Simulation summary

WMoS₂Se₂ (space group P6̄m2) by rev-vdW-DF2 -> C13 11.29 GPa, C33 51.18 GPa, C44 16.91 GPa
Sc₂AlN₃ (space group R3) by PBE -> C13 121.6 GPa, C33 127.6 GPa, C44 120.9 GPa, Poisson's ratio νH in the Hill approximation 0.316, speed of sound (longitudinal, polycrystalline) 7.987 km s⁻¹, aggregate shear-wave velocity VS 4.145 km s⁻¹
In₃GaAl₂P₆ (space group P3m1) by PBEsol -> C13 41.65 GPa, C33 147.6 GPa, C44 33.64 GPa, Poisson's ratio νH in the Hill approximation 0.281, HV (empirical estimate) 5.803 GPa, speed of sound (longitudinal, polycrystalline) 5.640 km s⁻¹
ZnSnO3 (space group R32) by LDA+U -> C13 123.5 GPa, C33 267.0 GPa, C44 59.97 GPa, Poisson's ratio νH in the Hill approximation 0.348, speed of sound (longitudinal, polycrystalline) 6.237 km s⁻¹, aggregate shear-wave velocity VS 3.009 km s⁻¹
Ga₂AlP₃ (space group I4̄m2) by LDA -> C13 64.51 GPa, C33 139.1 GPa, C44 68.03 GPa, Poisson's ratio νH in the Hill approximation 0.250, HV (empirical estimate) 8.108 GPa, speed of sound (longitudinal, polycrystalline) 6.670 km s⁻¹
Li2TaNbO6 (space group R-3) by PBE -> C13 96.40 GPa, C33 275.0 GPa, C44 109.9 GPa, Poisson's ratio νH in the Hill approximation 0.219, speed of sound (longitudinal, polycrystalline) 6.815 km s⁻¹, aggregate shear-wave velocity VS 4.088 km s⁻¹
CoCuAl₂ (space group P4/mmm) by PBE -> C13 125.6 GPa, C33 203.8 GPa, C44 116.1 GPa, Poisson's ratio νH in the Hill approximation 0.314, speed of sound (longitudinal, polycrystalline) 6.308 km s⁻¹, aggregate shear-wave velocity VS 3.285 km s⁻¹
Li₂TaPO₆ (space group R3̄) by PBE -> C13 137.0 GPa, C33 313.7 GPa, C44 149.9 GPa, Poisson's ratio νH in the Hill approximation 0.222, speed of sound (longitudinal, polycrystalline) 7.725 km s⁻¹, aggregate shear-wave velocity VS 4.618 km s⁻¹